When a free-standing (001) slab of polar orthorhombic (Pca21) HfO₂ with 8 cation layers (polar axis c, with 1 × (F⁻ added on the positive face and O replaced by F on the negative face) per 26 Å² cell) is calculated with PBEsol on r²SCAN+rVV10 geometries (remark: not checked against measurements; rough, as the bare film leaves this phase), the ΔE per added surface charge pair vs. the bare slab (HF consumed, H₂O released, ΔE < 0 is favorable) is -1.048 eV. We ran r²SCAN on r²SCAN+rVV10 geometries on a free-standing (001) slab of polar orthorhombic (Pca21) Hf₀.₅Zr₀.₅O₂ with 6 cation layers (polar axis c, Hf and Zr in alternate planes, with 1 × (O replaced by N on the positive face and H⁺ added on the negative face) per 26 Å² cell) (remark: not checked against measurements; rough, as the bare film leaves this phase) and found that its ΔE per added surface charge pair vs. the bare slab (NH₃ consumed, H₂O released, ΔE < 0 is favorable) is 2.721 eV. We ran r²SCAN+rVV10 on a free-standing (011) film of 8 cation layers cut from polar orthorhombic (Pca21) ZrO2 (polar axis c, with 4 H2O taken up on each face and 1 × (H⁺ taken off on the positive face and H⁺ added on the negative face) per 38 Å² cell) (remark: not checked against measurements; rough, as the bare film leaves this phase) and found that its total adsorption energy E_ads of H₂O per cell, referenced to the clean film (negative = exothermic) is -9.497 eV.